When C substituting for N (site 2 of 2) in β-Ge3N4 (space group P63/m) (1 in 16) is calculated with GGA-PBEsol, the total spin moment per cell is 1 Bohr magnetons and the maximum local spin moment is 0.241 Bohr magnetons.